First-principles data

When monoclinic Nb2NiP (P21/m) is calculated with DFT-r2SCAN, the elastic constant (C11) is 386 GPa, the elastic constant (C12) is 155 GPa, the elastic constant (C13) is 148 GPa, the elastic constant (C22) is 382 GPa, the elastic constant (C23) is 163 GPa and the elastic constant (C33) is 337 GPa.